DFT results

formula & symmetry & system & method & remark & result \\
\hline
an isolated pair of neutral Na and Pt atoms & - & lowest electronic state found, head-on collision, by centre-of-mass energy & scalar-relativistic MP2 & not checked against measurements; less sure, as one determinant describes the pair poorly & minimum internuclear distance at a collision energy of 300 eV 0.765 Å \\
third transition state in the aqueous cleavage of the Si-N bond of Si(NH2)2-NH in the ring Si(NH2)2NH(SiH2NH)2 (a cluster model of silicon nitride) by HF2⁻ & - & 3 further explicit waters, etchant at 1 mol/L, associative path; at this point: H transfer & ωB97M-V/SMD//B3LYP-D4 & - & Wiberg bond order (WBO) of the silicon–nitrogen bond to the leaving group 0.42; q_IAO(central Si) 1.77 e; IAO charge on the leaving N -0.98 e \\
hexagonal germania & - & oxygen divacancy, charge -1, spin 1/2, about C2 symmetry, nucleus: O with 2 Ge at 1.72 to 1.82 Å, 3.78 Å from the atom with the most spin, mean of 2 alike & DFT-HSE06 & - & net p-electron spin within the atom's projector augmented-wave sphere 0.018 electrons \\
single gas-phase pair of neutral Cr and Pt atoms & - & ΔE = E_pair − ΣE_atom, lowest electronic state identified & scalar-relativistic CCSD(T) & not checked against measurements & interatomic potential energy U(r) at r = 0.8 Å 407.4 eV; interatomic potential energy U(r) at r = 0.9 Å 239.6 eV \\
the gas-phase reaction Mo(OiPr)6 → Mo(OiPr)5 + OiPr & - & - & r2SCAN-D4//PBE0-D3(BJ) & not checked against measurements & bond strength as the dissociation enthalpy at T = 298 K 242.1 kJ/mol \\
monoclinic HfO2 & P21/c & interstitial Cu, charge +2, spin 1/2, about Ci symmetry, nucleus: Hf with 7 O at 2.04 to 2.23 Å and 1 Cu at 2.55 Å, 2.55 Å from the atom with the most spin, mean of 2 alike & PBEsol on HSE06 geometries & - & Voronoi spin population of the atom -0.005 electrons \\
gas-phase reaction RuO4 + Si(NH2)4 → RuO3(NHSi(NH2)3)(OH) & - & second reactant: a molecular model of an amino group; surface modeled: silicon nitride & ωB97M-V//ωB97X-D3(BJ) & not checked against measurements; a species has a lower, rearranged form & heat of reaction ΔH at 298 K 88.0 kJ/mol; Gibbs free energy of the products relative to the reactants at 100 °C and 1 bar 139.3 kJ/mol; Gibbs free energy of the products relative to the reactants at 200 °C and 1 bar 154.0 kJ/mol; Gibbs free energy of the products relative to the reactants at 300 °C and 1 bar 168.5 kJ/mol; Gibbs free energy of the products relative to the reactants at 400 °C and 1 bar 183.0 kJ/mol \\
S at the Σ13 (510)[001] symmetric tilt grain boundary in fcc Cu & - & 1.02 solute atoms per nm² & DFT-r2SCAN & this method missed its lab check & impurity segregation energy at its preferred segregation site, relative to its preferred site in bulk copper (negative if bound) -1.09 eV \\
gaseous (1,5-cyclooctadiene)(ethylcyclopentadienyl)iridium (Ir(EtCp)(cod)) & - & C atom (bonded to 2 H and 2 C; C-C 1.53 Å; one of 4 alike), isolated molecule & RPBE ΔSCF on r2SCAN+rVV10 geometries & its lab check passed, but lacked some of these elements & C 1s core-electron binding energy (CEBE) relative to vacuum after calibration to a single measured line 289.77 eV; C 1s XPS peak shift in binding energy, referenced to C with 4 bonded H neighbours in CH₄ vapour -1.07 eV \\
near-interfacial O_i defect in a SiO₂/Si₃N₄ stack & - & 2.9 Å inside a-Si₃N₄ from interface 1, Si coordination number 2 (q = +1) and 2 (q = -2) & DFT-HSE06 & one site in one model; a metastable level; includes a wider rearrangement of the stack; not converged with the cell's size; this method missed its lab check & (0/-1) charge transition level above the VBM of amorphous Si₃N₄ 3.17 eV; trap level (0/-1) below EC of a-Si₃N₄ 1.28 eV; (0/-1) charge transition level above the VBM of amorphous SiO₂ 5.58 eV; trap level (0/-1) below EC of a-SiO₂ 1.89 eV; (-1/-2) charge transition level above the VBM of amorphous Si₃N₄ 2.84 eV; trap level (-1/-2) below EC of a-Si₃N₄ 1.60 eV \\
bare TiN(100) slab & - & reaction [C5H7O2]* + Ru(PhEt)(Et-chd) → [C5H7O2]Ru(PhEt)* + Et-chd (Ru(PhEt)(Et-chd) = (1-ethyl-1,4-cyclohexadiene)(ethylbenzene)ruthenium) at a full inhibitor layer of acetylacetone (enol) (bound by Hacac → C5H7O2* + ½ H2; 3.4 per nm²), less one molecule per cell,, lateral cell area: 1.78 nm² & rev-vdW-DF2//r2SCAN+rVV10 & not checked against measurements; a spectator ligand has slipped on or left its metal & E(separated products) − E(separated reactants) 1.78 eV \\
gaseous BMe(OtBu)⁻ & - & singlet, anion of: (tert-butoxo)(methyl)boron & ωB97X-D3(BJ) & - & E_ZPE 4.454 eV \\
tetragonal (P42/nmc) Hf0.5Zr0.5O2 with La on 6.25% of the cation sites, Ce on 3.12% of the cation sites and compensating vacancies on 1.56% of the O sites & - & stress-free, one quasi-random Zr15Hf14La2CeO63 cell & DFT-PBEsol & the same calculation in r2SCAN+rVV10 missed its lab check & mean static dielectric constant at fixed strain 44.6; lowest principal static dielectric constant at constant strain 25.0; ε2^S (static, ε1^S ≤ ε2^S ≤ ε3^S, principal values) 50.8; largest principal low-frequency dielectric constant, clamped (fixed strain) 58.0 \\
gas-phase reaction CuI + SiH₃ → Cu + SiH₃I & - & - & ωB97M-V//ωB97X-D3(BJ) & this method missed its lab check on transition metals' reaction enthalpies & heat of reaction ΔH at 298 K -36.3 kJ/mol; Gibbs free energy of the products relative to the reactants at 100 °C and 1 bar -22.8 kJ/mol; Gibbs free energy of the products relative to the reactants at 200 °C and 1 bar -19.2 kJ/mol; Gibbs free energy of the products relative to the reactants at 300 °C and 1 bar -15.7 kJ/mol; Gibbs free energy of the products relative to the reactants at 400 °C and 1 bar -12.3 kJ/mol \\
Hf(OH)₃–OHf(OH)₃ + H₃O⁺(aq) (Hf–O acid hydrolysis, HfO₂ cluster model) & - & hydrolytic pathway, 1 M etchant, 3 added explicit waters & PBE0-D3(BJ)/SMD//B3LYP-D4 & this method missed its lab check; includes the metal's uptake of water; the metal may hold too few waters; forms with a further bridge, which can be much lower, were left out & complexation free energy at 25 °C (reactant complex minus separated reactants) -105.8 kJ/mol; transition-state Gibbs energy with respect to the separated reactants (Hf–O scission, 25 °C) -45.6 kJ/mol; product-complex free energy at 25 °C, referenced to the free reactants -67.6 kJ/mol \\
initially clean α-Al₂O₃(0001) surface with 2.9 O atoms per nm² each replaced by 2 F & - & lateral cell area of 1.37 nm² & r2SCAN+rVV10 & - & highest occupied state of the slab relative to the vacuum level -7.42 eV; E_CBM − E_vac of the slab -2.12 eV \\
single gas-phase pair of neutral Se and Hg atoms & - & unrestricted formalism, lowest electronic state obtained & scalar-relativistic r2SCAN & - & 2M_S at R = 1.8 Å 0.00; 2M_S at R = 2 Å 0.00; 2M_S at R = 2.2 Å 0.00; 2M_S at R = 2.4 Å 2 \\
CH₃CCH on the mixed aluminum/nickel-terminated NiAl (110) surface & - & - & optB88-vdW//rev-vdW-DF2 & the same calculation in rev-vdW-DF2 missed its lab check & energy of adsorption (negative = exothermic) -1.94 eV; formation energy (reference species: CH₄(g), H₂(g)) 2.83 eV \\
gaseous WO2H(OiPr) & - & name: hydrido(isopropoxo)dioxotungsten & binary-encounter-Bethe (BEB) theory on Hartree-Fock orbitals with an ωB97M-V threshold & not checked against measurements; Hartree-Fock's electronic state may differ from DFT's & Maxwellian electron-impact ionization rate coefficient at Te = 2 eV 1.1e-16 m³/s; Maxwellian electron-impact ionization rate coefficient at Te = 3 eV 1.4e-15 m³/s; Maxwellian electron-impact ionization rate coefficient at Te = 5 eV 1.2e-14 m³/s; Maxwellian electron-impact ionization rate coefficient at Te = 10 eV 8.2e-14 m³/s \\
gas-phase dissociative electron attachment e⁻ + AlH2(iPr) → AlH(iPr)⁻ + H & - & - & CCSD(T)//ωB97X-D3(BJ) & not checked against measurements & thermodynamic threshold (T = 0 K) 2.46 eV \\
Al(CH3CH(CH2)CH3)(N(CH3)2) adsorbed on Al-terminated Al3Ti(110) & - & - & rev-vdW-DF2 & - & net Bader charge of the adsorbate -0.47 e; ΔΦ upon adsorption (1 adsorbate per 1.4 nm²) -0.44 eV; upper end of the adsorbate's harmonic vibrational spectrum 2997 1/cm \\
LaF3(0001) & - & ligand transfer F* + SiCl4 → Cl* + SiFCl3, which hands Cl to a top La atom (originally bonded to 9 F; already with 2 Cl in place of as many F), 1.33 nm² cell & ωB97M-V//r2SCAN+rVV10 & not checked against measurements; other bonds change too & energy of reaction between the separated reactants and the separated products -0.63 eV; reaction energy to the adsorbed products, referenced to the separated reactants, excluding desorption -1.33 eV; E_des of the gaseous product 0.70 eV \\
gas-phase dissociative electron attachment e⁻ + AlMe2(SiMe3) → AlMe2⁻ + SiMe3 & - & - & PBE0-D3(BJ)//ωB97X-D3(BJ) & not checked against measurements & thermodynamic threshold (T = 0 K) 2.05 eV \\
OH⁻ formation from SiH₂(OH)₂ by gas-phase DEA with loss of neutral SiH₂(OH) & - & - & CCSD(T)//ωB97X-D3(BJ) & not checked against measurements & thermodynamic threshold (T = 0 K) 3.85 eV \\